Calculated properties

- CH3CCCCH adsorbed on Mo(110): optB88-vdW//rev-vdW-DF2 (remark: the same calculation in rev-vdW-DF2 missed its lab check on binding energies) Gibbs adsorption energy within the harmonic approximation at 200 °C and 10 Pa -3.93 eV, Gibbs adsorption energy within the harmonic approximation at 300 °C and 10 Pa -3.63 eV, Gibbs adsorption energy within the harmonic approximation at 400 °C and 10 Pa -3.33 eV